Calculated properties

A Zn atom (bonded to 4 O; 3.75 Å from the defect) at an O vacancy holding one H (charge -1; as H on metal; the missing O was bonded to 4 Zn; nearest metals Zn at 1.4 Å, Zn at 1.6 Å, Zn at 1.8 Å, Zn at 2.2 Å and Zn at 3.6 Å) in amorphous GaZnO_x (Ga/Zn = 1/5) was studied in r²SCAN (remark: such values missed their lab check; a learned potential made the glass; metals trap two of the electrons, and in HSE06 such forms are almost never as stable as charge +1; the sign means little, as η is near 1), where its nuclear quadrupole coupling constant C_Q of ⁶⁷Zn equals 25.6 MHz and its electric field gradient asymmetry parameter equals 0.90.

A Zn atom (bonded to 4 O; 3.32 Å from the defect) at an O vacancy holding one H (charge -1; as H on metal; the missing O was bonded to 4 Zn; nearest metals Zn at 1.6 Å, Zn at 1.8 Å, Zn at 1.9 Å, Zn at 2.1 Å and Zn at 2.9 Å) in amorphous Ga-Zn oxide (Ga:Zn = 1:2) was studied in r²SCAN (remark: such values missed their lab check; a learned potential made the glass; it may ionize in a larger cell; metals trap two of the electrons, and in HSE06 such forms are almost never as stable as charge +1; the sign means little, as η is near 1), where its nuclear quadrupole coupling constant C_Q of ⁶⁷Zn equals 30.9 MHz and its electric field gradient asymmetry parameter equals 0.90.